Calculated properties

crystal; space group; case; functional; remark; result
α-Al₂O₃; R3̄c, no. 167; (Hᵢ + Hᵢ) complex, charge -1, spin 1/2, about C1 symmetry, nucleus: O with 4 Al at 1.86 to 1.99 Å and 1 H at 2.02 Å, 2.02 Å from the atom with the most spin; HSE06; this charge is never the stable one; "principal ¹⁷O hyperfine value (smallest in size) -30.0 MHz; principal ¹⁷O hyperfine value (middle in size) -30.1 MHz; principal ¹⁷O hyperfine value (largest in size) -58.5 MHz; core-polarization part of the isotropic ¹⁷O hyperfine coupling 7.01 MHz"
gaseous MoF5(SH)⁻; -; doublet, anion of: pentafluoro(sulfanyl)molybdenum; ωB97X-D3(BJ); -; "shortest Mo-F distance (center to ligand) 1.852 Å; longest Mo-F distance (center to ligand) 1.922 Å; Mo-S distance 2.373 Å; smallest F-Mo-F angle 87 degrees; largest F-Mo-F angle 178 degrees; smallest F-Mo-S angle 88 degrees"
the reaction TaF5* + SiH3* → TaF4* + SiH3F* on Si-terminated TaSi2(10-12); -; -; harmonic transition-state theory on optB88-vdW//rev-vdW-DF2; "the same calculation in rev-vdW-DF2 missed its lab check on barriers; the saddle is only one stage's, and another may be higher; DFT didn't follow the whole path"; "log10 of the forward rate constant in s⁻¹ (200 °C, per site at unit coverages) 3.5; log10 of the forward rate constant in s⁻¹ (300 °C, per site at unit coverages) 4.9; log10 of the forward rate constant in s⁻¹ (400 °C, per site at unit coverages) 5.9; log10 of the backward rate constant in s⁻¹ (300 °C, per site at unit coverages) 4.2"
gaseous SbH2; -; name: antimony dihydride; ωB97X-D3(BJ); -; "Hirshfeld charge on the Sb atom 0.12 e; Hirshfeld charge on each H atom -0.06 e; Hirshfeld spin population on the Sb atom 0.96; Hirshfeld spin population on each H atom 0.02"
ZB GaAs; -; Ta_Ga defect, neutral charge state, spin magnetic moment 2 μB; r2SCAN; -; on-site force constant of Ta (in any direction) 15.7 eV/Å²
gas-phase ion-pair formation e⁻ + SbH2(tBu) → SbH2⁻ + tBu⁺ + e⁻; -; -; r²SCAN-D4//ωB97X-D3(BJ); not checked against measurements; thermochemical threshold energy at 0 K 7.27 eV
monoclinic HfO₂; -; Mn_Hf defect, charge 0, spin 3/2, about C1 symmetry, nucleus: O with 1 Mn at 2.05 Å and 3 Hf at 2.16 to 2.27 Å, 2.05 Å from the atom with the most spin; HSE06; -; "principal ¹⁷O hyperfine value (smallest in size) -2.03 MHz; principal ¹⁷O hyperfine value (middle in size) -2.33 MHz; principal ¹⁷O hyperfine value (largest in size) 3.95 MHz; core-polarization part of the isotropic ¹⁷O hyperfine coupling -1.27 MHz"
gas-phase DEA reaction HCHO + e⁻ → CH₂⁻ + O; -; -; ωB97M-V//ωB97X-D3(BJ); not checked against measurements; thermochemical threshold energy at 0 K 7.05 eV
AlMe3 adsorbed on bare Ru(101̄0); -; not dissociated, surface concentration 1.09E14 cm-2; r²SCAN+rVV10; "this method missed its lab check; partly dissociated, with a bond stretched by over 18%; at best metastable, as a reacted form is lower in r2SCAN+rVV10"; adsorption energy (against half a free Al2Me6 molecule) -2.40 eV
YAuGe; P63mc; r2SCAN structure; LAK; -; "ballistic conductance per area (across the (0001) plane) 0.0312 ×10¹⁵ S/m²; ballistic conductance per area (across the (10-10) plane) 0.0581 ×10¹⁵ S/m²; ballistic conductance per area (across the (11-20) plane) 0.0585 ×10¹⁵ S/m²; ballistic conductance per area (across the (10-11) plane) 0.0536 ×10¹⁵ S/m²"
gas-phase reaction WCl₅(C₂H₄)⁻ → WCl₅⁻ + C₂H₄; -; -; ωB97M-V//ωB97X-D3(BJ); "not checked against measurements; far from the other functionals"; dissociation energy at 0 K 0.37 eV
4H-SiC; -; B_C defect, polytype 4H, cubic (k) C site, charge state -1, N_def = 1E20 cm^-3, carrier scattering of phonons omitted; PBEsol (partly with r²SCAN force constants) + T-matrix and Boltzmann transport; "the same calculation in r2SCAN missed its lab check on dopants that give free carriers; the defect's scattering is probably a little low; the change in the bonds probably reaches beyond the atoms calculated"; "lattice thermal conductivity at 300 K (perpendicular to c) 412 W/(m K); lattice thermal conductivity at 300 K (along c) 340 W/(m K)"
a free-standing (110) film of 6 cation layers cut from tetragonal (P42/nmc) ZrO2; -; indexed on a 3.6 × 3.6 × 5.2 Å cell, 1×2 cell, bare, held to its symmetry; HSE06 on r²SCAN+rVV10 geometries; "not checked against measurements; keeps its phase only while its symmetry is held; the k-mesh can miss a band edge"; "ionisation energy (mean of both faces) 8.73 eV; electron affinity (mean of both faces) 3.58 eV; calculated band gap (counting any surface states) 5.15 eV"
(001)-oriented polar orthorhombic Hf₀.₅Zr₀.₅O₂ (space group Pca2_1) between short-circuited (110)-oriented tungsten electrodes; -; 8 cation planes thick, ordered alloy, bcc W strained to fit the film, abrupt single-domain model, polarization counted from cubic fluorite, with 1/2 O removed and 1/2 N added for each outermost cation at its top interface, polarized toward the top interface, at the interface that the polarization points away from; r²SCAN+rVV10; not checked against measurements; "areal density of contacts from the film's O to the electrode's W 18.9 per nm²; shortest length of contacts from the film's O to the electrode's W 2.07 Å; mean length of contacts from the film's O to the electrode's W 2.18 Å; areal density of contacts from the film's Zr to the electrode's W 13.9 per nm²; shortest length of contacts from the film's Zr to the electrode's W 2.93 Å; mean length of contacts from the film's Zr to the electrode's W 3.40 Å"
gaseous Zr(MeCp)2Me(OMe)⁻; -; doublet, anion of: methoxo(methyl)bis(methylcyclopentadienyl)zirconium; ωB97X-D3(BJ); the ion is at best metastable; "Hirshfeld charge on the Zr atom 0.44 e; least positive Hirshfeld charge on one methylcyclopentadienyl ligand -0.37 e; most positive Hirshfeld charge on one methylcyclopentadienyl ligand -0.36 e; Hirshfeld charge on the methyl ligand -0.35 e; Hirshfeld charge on the methoxo ligand -0.37 e; Hirshfeld spin population on the Zr atom 0.56"
reaction Cu(acac)* + H* → Cu* + Hacac* on Cu(111); -; Hacac: acetylacetone (enol), acac: acetylacetonate; harmonic transition-state theory on rev-vdW-DF2; "this method missed its lab check on barriers; the saddle is only one stage's, and another may be higher; DFT didn't follow the whole path"; "log10 of the forward rate constant in s⁻¹ (200 °C, per site at unit coverages) 1.9; log10 of the forward rate constant in s⁻¹ (300 °C, per site at unit coverages) 4.0; log10 of the forward rate constant in s⁻¹ (400 °C, per site at unit coverages) 5.4; log10 of the backward rate constant in s⁻¹ (300 °C, per site at unit coverages) 7.9"